DFT-r2SCAN gives B (interstitial) at a grain boundary in RuAl (CsCl prototype, symmetric tilt, Σ5 (210)[001]) (0.84 solute atoms per nm²) (remark: not checked against measurements) a segregation energy from the same sort of site in bulk RuAl (negative if bound) (most stable site) of -1.20 eV.